DFT results

HISS gives an O vacancy with added 2 H near the interface of monoclinic HfO2(001) on amorphous SiO2 (6.2 Å into the amorphous SiO2 from interface 1) (remark: one site in one model; shallow levels aren't counted; the passivant doesn't stay bonded at the defect; includes a wider rearrangement of the stack) a favored charge state at E$_F$ = E$_V$ of monoclinic HfO$_2$ of 4 e and a charge state of lowest formation energy, Fermi level at the CBM of monoclinic HfO$_2$ of 0.00 e.